free-standing (101) slab of polar orthorhombic (Pca21) HfO2 with 10 cation layers, polar axis along c, clean surfaces by r²SCAN+rVV10 (remark: not checked against measurements; it may have no barrier to the lower form; only metastable) => mean metal–ligand bond distance ⟨d⟩ in metal layer 7 numbered from the positive polar face 2.117 angstrom, mean metal–ligand bond distance ⟨d⟩ in metal layer 8 numbered from the positive polar face 2.123 angstrom, mean metal–ligand bond distance ⟨d⟩ in metal layer 9 numbered from the positive polar face 2.101 angstrom, mean metal–ligand bond distance ⟨d⟩ in metal layer 10 numbered from the positive polar face 2.063 angstrom
t-Hf0.5Zr0.5O2 (110) slab in vacuum (P42/nmc, 7 cation layers), 3.6 x 3.6 x 5.2 Å reference cell for hkl, interleaved Hf and Zr planes, uncovered surfaces by r²SCAN+rVV10 (remark: not checked against measurements; the film left that phase as it relaxed, and what it became depends on the search) => mean cation–anion bond length in cation layer 7 (numbered from the higher-vacuum-level side) 2.058 angstrom